| Compound | Symmetry | Case | Method | Remark | Surface energy σ [J/m2] |
|---|---|---|---|---|---|
| Sr5N2S2 | C2/m | (010) surface, 9.7 Å film | hybrid DFT (HSE06) | - | 0.6 |
| Cs₄RuO₄ | C2/m | (010) surface, 6.6-Å-thick slab | DFT-LDA | doubtful: it includes the strain energy of another functional's geometry | 0.5 |
| Sc₅SeS₅ | P-1 | (010) surface, 5.5-Å-thick slab | hybrid DFT (HSE06) | doubtful: it includes the strain energy of another functional's geometry | 1.6 |
| Th₂Pd₂In | P4/mbm | (100) surface, 15.6-Å-thick slab | DFT (PBEsol) | - | 1.6 |
| Ca₂Pt₂Sn | Immm | (100) surface, 4.4-Å-thick slab | hybrid DFT (HSE06) | doubtful: it includes the strain energy of another functional's geometry | 0.9 |
| Y8FeGa2 | C2/m | (110) surface, 9.5 Å film | DFT (PBEsol) | - | 1.1 |
| V₃WCr | C2/m | (110) surface, 8.7-Å-thick slab | DFT (PBEsol) | - | 3.3 |
| K₂TlBr₃ | Immm | (010) surface, 9.8-Å-thick slab | PET-OMat-S (machine-learned potential) | - | 0.1 |
| V₅Al₂ | C2/m | (100) surface, 13.7-Å-thick slab | hybrid DFT (HSE06) | doubtful: it includes the strain energy of another functional's geometry | 2.6 |
| In₅AlAs₃Sb₃ | Amm2 | (010) surface, 8.6-Å-thick slab | DFT (PBEsol) | doubtful: the cells may differ in a second way, such as a distortion that only some of them made, so their differences needn't come from the stated change | 0.4 |
| CoPtCu2 | I4/mmm | (100) surface, 7.3 Å film | AM05 | doubtful: it includes the strain energy of another functional's geometry | 2.3 |
| Zr₂AlN | R-3m | (11-20) surface, 6.4-Å-thick slab | optPBE-vdW | doubtful: it includes the strain energy of another functional's geometry | 1.9 |